DFT results

| Compound | Space group | System | Method | Remark | Result |
|---|---|---|---|---|---|
| Au2Bi | Fd-3m | - | PBEsol + SOC | - | ħω_p 3.9 eV; rms electron speed at EF 0.71 ×10⁶ m/s; D(EF) including both spins 0.23 per eV per atom; electron-phonon coupling strength 0.56; electron–phonon transport coupling constant λtr 0.57; phonon energy at which the cumulative transport electron-phonon coupling reaches half its total 5.3 meV |
| LaMn2O5 | Pbam | temp. 300 K | r2SCAN+U | - | intragrain lattice thermal conductivity along a for a grain size of 100 nm 4.2 W/(m K); lattice thermal conductivity along the b axis within a single 100 nm grain 6.1 W/(m K); c-axis lattice thermal conductivity of a single 100 nm grain 7.1 W/(m K) |
| AgCd2AlTe4 | I-42m | at 300 K | r2SCAN+rVV10 | - | phonon frequency at which cumulative κ_lat reaches 50% of the total 18 cm^-1; phonon frequency at which cumulative κ_lat reaches 90% of the total 55 cm^-1 |
| Ca2Au6Ge3 | P-62m | - | PBEsol + SOC | - | phonon energy at 50% accumulation of the 77 K electrical resistivity 5.5 meV |
| BaSrTa2O7 | Immm | at 600 K | DFT-r2SCAN | - | force from third-order IFCs as % of that from second-order IFCs at classical thermal displacements 20; four-phonon scattering as a percentage of all scattering of heat-carrying phonons 13; Wigner coherence term as a percentage of total κL 30 |
| AgInZrS4 | Imma | hole transport | HSE06 + SOC | - | Seebeck coefficient (1e+18 cm⁻³ doping, 900 K) 771 μV/K; Seebeck coefficient (1e+19 cm⁻³ doping, 900 K) 574 μV/K; Seebeck coefficient (1e+20 cm⁻³ doping, 900 K) 376 μV/K; Seebeck coefficient (1e+21 cm⁻³ doping, 900 K) 184 μV/K |
| BaPtGeO6 | P312 | - | DFT-r2SCAN | - | net spin moment 0.00 μB/atom |
| Cs6OCl4 | R-3c | - | r2SCAN+rVV10 | - | mean phonon frequency ⟨ω⟩ for Cs atoms 60 cm^-1; mean phonon frequency ⟨ω⟩ for O atoms 223 cm^-1; mean phonon frequency ⟨ω⟩ for Cl atoms 107 cm^-1 |
| FeIn(BO3)2 | R-3 | - | r2SCAN+U and HSE06 | - | ε(0) 10.9 |
| SrMg5Bi4 | P-3m1 | hole transport | r2SCAN + SOC | The undoped crystal's own electrons and holes change the coefficient by 10 μV/K or more up to 10¹⁹ per cm³ at 300 K, up to 10²⁰ at 600 K and up to 10²⁰ at 900 K, and the second set's often at heavier doping and lower temperature too. Those values, of which some even have their sign reversed, hang on the gap, and on giving electrons and holes the same relaxation time. r2SCAN usually makes a gap too narrow. HSE06 gives these bands no gap | Seebeck coefficient (1e+18 cm⁻³ doping, 900 K) -80 μV/K; Seebeck coefficient (1e+19 cm⁻³ doping, 900 K) -63 μV/K; Seebeck coefficient (1e+20 cm⁻³ doping, 900 K) 80 μV/K |
| ZrCu5 | F-43m | - | DFT-r2SCAN | without LO-TO splitting | highest-frequency Γ mode without LO–TO splitting 355 cm^-1 |
| Be2Ge2AsP3 | C2 | holes | r2SCAN + SOC | The undoped crystal's own electrons and holes change the coefficient by 10 μV/K or more up to 10¹⁸ per cm³ at 900 K, and the second set's often at heavier doping and lower temperature too. Those values hang on the gap, and on giving electrons and holes the same relaxation time. r2SCAN usually makes a gap too narrow. HSE06 gives these bands a gap of 1.44 eV | Seebeck coefficient (1e+18 cm⁻³ doping, 600 K) 576 μV/K; Seebeck coefficient (1e+19 cm⁻³ doping, 600 K) 382 μV/K; Seebeck coefficient (1e+20 cm⁻³ doping, 600 K) 205 μV/K; Seebeck coefficient (1e+21 cm⁻³ doping, 600 K) 75 μV/K |
| MgCd7Te8 | F-43m | - | DFT-r2SCAN | - | Fröhlich α for holes 0.80; Fröhlich α for electrons 0.34 |
| calcite-type ScBO3 | - | hole transport | HSE06 + SOC | - | maximum S²σ/τ at 300 K 40 ×10¹⁰ W/(m K² s); maximum S²σ/τ at 600 K 55 ×10¹⁰ W/(m K² s); maximum S²σ/τ at 900 K 59 ×10¹⁰ W/(m K² s) |
| HgCdTe2 | P3m1 | - | r2SCAN+rVV10 | - | Hg root mean square displacement (1D RMSD) at 0 K 0.049 Å; Cd root mean square displacement (1D RMSD) at 0 K 0.050 Å; Te root mean square displacement (1D RMSD) at 0 K 0.043 Å |
| Ba2Ag2TeSF2 | P4mm | - | r2SCAN + SOC | - | intrinsic Seebeck coefficient at 900 K -378 μV/K |
| MgZn3O4 | Cm | - | DFT-r2SCAN | - | spontaneous electric polarisation (Ps) 82.8 μC/cm2; barrier height for polarisation switching, upper bound 145 meV per atom; potential-well depth of the polar phase (upper limit) 48.8 meV per atom; upper bound on the ideal switching field 93.7 MV/cm; E_nonpolar − E_polar 48.8 meV per atom |
| Hg5Se4S | R3m | electrons | HSE06 + SOC | - | Seebeck coefficient (1e+18 cm⁻³ doping, 600 K) -80 μV/K; Seebeck coefficient (1e+19 cm⁻³ doping, 600 K) -82 μV/K |
| CsCl-type AgF | - | - | r2SCAN + SOC | The undoped crystal's own electrons and holes change the coefficient by 10 μV/K or more up to 10²¹ per cm³ at 300 K, up to 10²¹ at 600 K and up to 10²¹ at 900 K, and the second set's often at heavier doping and lower temperature too. Those values, of which some even have their sign reversed, hang on the overlap, and on giving electrons and holes the same relaxation time. r2SCAN can close a real gap. HSE06 gives these bands a gap of 1.18 eV | intrinsic S at T = 300 K (DOS scattering model) -73 μV/K; intrinsic S at T = 600 K (DOS scattering model) -64 μV/K; intrinsic S at T = 900 K (DOS scattering model) -62 μV/K |
| SrCaNiWO6 | Pc | - | r2SCAN+U and HSE06 | - | C44 87.2 GPa; C55 81.0 GPa; C66 67.8 GPa; C15 2.7 GPa; C25 -2.8 GPa; C35 3.9 GPa |
| MgCdSeS | P3m1 | - | r2SCAN+rVV10 and r2SCAN | - | electron polaron coupling constant α 0.679; polaron binding energy E_pol (electron) 25 meV; electron polaron mass 0.22 m0; Frohlich coupling strength for holes 1.68; stabilisation energy of the hole polaron 63 meV; effective mass of the hole polaron 2.0 m0 |
| hexagonal BaTiO3 | P63/mmc | hole transport | HSE06 + SOC | - | Seebeck coefficient (1e+18 cm⁻³ doping, 600 K) 737 μV/K; Seebeck coefficient (1e+19 cm⁻³ doping, 600 K) 539 μV/K; Seebeck coefficient (1e+20 cm⁻³ doping, 600 K) 344 μV/K; Seebeck coefficient (1e+21 cm⁻³ doping, 600 K) 174 μV/K |
| Tb2O2Te | I4/mmm | hole transport | r2SCAN + SOC | - | maximum S²σ/τ at 300 K 38 ×10¹⁰ W/(m K² s); maximum S²σ/τ at 600 K 84 ×10¹⁰ W/(m K² s); maximum S²σ/τ at 900 K 130 ×10¹⁰ W/(m K² s) |
| Pt5AgP | P4/mmm | - | PBEsol + SOC | - | transition temperature Tc calculated with μ* set to 0.10 1.2 K; transition temperature Tc calculated with μ* set to 0.16 0.33 K |